Simulation summary

When TaRhPt (#194) is calculated with PBEsol+DMFT, the largest lasting moment of a d shell in the paramagnet is 0.000 μB, the largest instantaneous moment of a d shell is 1.229 μB and the mass enhancement of the quasiparticles is 1.017.
We ran GGA-PBEsol on KHSe (#160) and found that its formation energy is -0.69 eV per atom. Experiment gives KHSe (R-3m) a formation enthalpy of -35.9 kcal/mol (298 K).